HfO$_2$ on InGaZnO$_4$ (both amorphous), added Al atom (bonded to 4 O at 1.74 to 1.82 Å; 6.4 Å into the amorphous InGaZnO4 from the interface) at Al on Ga's site with added H (charge +1; 6.1 Å into the amorphous InGaZnO4 from the interface) in a stack by HSE06 (remark: one small model of the interface) => net charge on Al from ground-state IAO population analysis 1.26 e
4H-SiC [P63mc], Be on C's site, on the quasi-cubic site of C, net spin 2 μB at charge 0 and 1 μB at charge -1 by HISS (remark: the same atoms are lower as another defect; the spin is unsure; from an extrapolated curve; such barriers missed their lab check, and real ones can be far lower) => E$_b$,n (classical, CC diagram, q = 0 before capture) 0.81 eV, classical barrier for hole capture at charge state -1 (configuration-coordinate diagram) 1.35 eV
gas-phase ligand-exchange reaction NbCl$_5$ + AlH(CH$_3$)$_2$ → NbHCl$_4$ + Al(CH$_3$)$_2$Cl by ωB97M-V//ωB97X-D3(BJ) (remark: not checked against measurements) => heat of reaction ΔH at 298 K -78.8 kJ mol⁻¹, Gibbs free energy change for the reaction at 100 °C and 1 bar -84.3 kJ mol⁻¹, Gibbs free energy change for the reaction at 200 °C and 1 bar -85.9 kJ mol⁻¹, Gibbs free energy change for the reaction at 300 °C and 1 bar -87.4 kJ mol⁻¹, Gibbs free energy change for the reaction at 400 °C and 1 bar -89.0 kJ mol⁻¹
surface-fluorinated β-Ga$_2$O$_3$(010), 11.6 F nm⁻², reaction Ga(OH)2* + F* + H2O(g) → Ga(OH)3* + HF(g) at a top Ga atom (originally bonded to 3 F and 2 O), cell area 1.37 nm² by r2SCAN+rVV10 (remark: not checked against measurements; a state may be metastable; the surface is metastable, as it has a lower form) => reaction energy for uptake of the ligand 0.15 eV
gas-phase ion-pair formation e⁻ + TaCl3(NMe2) → TaCl3⁺ + NMe2⁻ + e⁻ by ωB97M-V//ωB97X-D3(BJ) (remark: not checked against measurements) => thermochemical onset at 0 K 10.92 eV
gas-phase protolysis Pt(CH3)2(cod) + CH3OH → Pt(CH3O)(CH3)(cod) + CH4, cod: 1,5-cyclooctadiene by ωB97M-V//ωB97X-D3(BJ) (remark: this method missed its lab check on transition metals' reaction enthalpies) => heat of reaction ΔH at 298 K -26.5 kJ mol⁻¹, Gibbs free energy change for the reaction at 100 °C and 1 bar -14.5 kJ mol⁻¹, Gibbs free energy change for the reaction at 200 °C and 1 bar -11.1 kJ mol⁻¹, Gibbs free energy change for the reaction at 300 °C and 1 bar -7.6 kJ mol⁻¹, Gibbs free energy change for the reaction at 400 °C and 1 bar -4.0 kJ mol⁻¹
bare (111) face of copper, reaction C5HF6O2* + H2 → Hhfac + H* at a full inhibitor layer of hexafluoroacetylacetone (enol) (bound by Hhfac → C5HO2F6* + ½ H2; 2.7 per nm²), 1.48 nm² supercell, gas pressure 10 Pa by transition-state theory on rev-vdW-DF2//r2SCAN+rVV10 (remark: r2SCAN+rVV10 missed its lab check on layers' densities and losses; a lower path may exist) => log10 of the site-normalized net reaction rate in s⁻¹ at 150 °C, with competing channels neglected -4.2, log10 of the site-normalized net reaction rate in s⁻¹ at 250 °C, with competing channels neglected -2.9, log10 of the site-normalized net reaction rate in s⁻¹ at 350 °C, with competing channels neglected -2.0, log10 of the site-normalized net reaction rate in s⁻¹ at 450 °C, with competing channels neglected -1.4
amorphous Si$_3$N$_4$ film surface with NH$_2$ and NH site densities of 4.3 and 4.3 nm⁻², respectively, reaction [C2H2N3]* + Hf(NMe2)4 → NMe2* + [C2H2N3]Hf(NMe2)3 (Hf(NMe2)4 = tetrakis(dimethylamido)hafnium) at a full inhibitor layer of 1,2,4-triazole (bound by triazole + NH2* → C2H2N3* + NH3; 3.4 per nm²), less one molecule per cell,, 1.16 nm² supercell, gas pressure 10 Pa by transition-state theory on r2SCAN+rVV10 (remark: not checked against measurements; its edge-sharing tetrahedra may be unusually reactive; one patch of a glass that a learned potential made; the slab has a lower form; with estimated vibrations) => log10 of the site-normalized net reaction rate in s⁻¹ at 150 °C, with competing channels neglected -13.9, log10 of the site-normalized net reaction rate in s⁻¹ at 250 °C, with competing channels neglected -12.3, log10 of the site-normalized net reaction rate in s⁻¹ at 350 °C, with competing channels neglected -11.2
gas-phase electron-impact dissociative ionization e + CH$_2$Br → CH$_2$⁺ + Br + 2e by CCSD(T)//ωB97X-D3(BJ) (remark: not checked against measurements) => thermochemical onset at 0 K 13.68 eV
gaseous Ga(SMe)3 by PBE0-D3(BJ) => interatomic distance between the central gallium atom and the sulfur atom of the ligand 2.182 Å, intrinsic atomic orbital (IAO) charge of the central Ga atom 0.48 e, net atomic charge of the central gallium atom by Bader partitioning 1.24 e
gaseous MoF3⁺, cation of: molybdenum trifluoride by ωB97M-V//ωB97X-D3(BJ) => 2S+1 (ground state) 3
gas-phase reaction GeMe2(OH)2 → GeMe2(OH) + OH by a collision-limit estimate on CCSD(T)//PBE0-D3(BJ) (remark: not checked against measurements) => maximum possible log10 k∞ at 200 °C, k∞ in s⁻¹ -31.8, maximum possible log10 k∞ at 300 °C, k∞ in s⁻¹ -23.0, maximum possible log10 k∞ at 400 °C, k∞ in s⁻¹ -16.9